Crystal & Symmetry & Case & Functional & Remark & Result \\
\hline
Ti5Co3 & P4/mmm & Pd_{Co} center (13-fold site), 1/12 substitution & r2SCAN meta-GGA & - & a-axis lattice constant 3.002 Å; length of lattice vector c 12.74 Å; average bond length at the dopant site (13 nearest neighbors) 2.795 Å; lattice volume change on a per-atom basis 1.145 % \\
La2MnZnN & P4/mmm & neutral Zn-on-La antisite, 30-atom cell & PBEsol+DMFT & - & largest long-lived d-shell local moment in the paramagnetic state 3.481 μB; largest instantaneous d-shell moment m_inst 3.664 μB \\
Sc6CoTe2 & P-62m & - & HSE12s & - & DOS near E_F (about ±0.4 eV) 0.788 states/eV per atom \\
YAuAl & Pnma & - & r2SCAN meta-GGA & - & average volume per atom 20.7 Å³/atom \\
RbZnAuTe2 & Cmme & - & HSE06 hybrid DFT & - & hole eff. mass (directional harmonic avg.) 0.553 m₀ \\
TaSiP & P4/nmm & (100) surface, 10.2 Å film & DFT-LDA & - & work function 4.84 eV \\
RhAs & Pnma & (100) surface, 5.6 Å film & TM & doubtful: it includes the strain energy of another functional's geometry & surface energy per unit area 1.93 J m⁻² \\
BaAuZnGa2 & I-4m2 & (1 0 0) facet, 6.9-Å-thick slab & GGA-PBEsol & - & surface energy per unit area 0.82 J m⁻² \\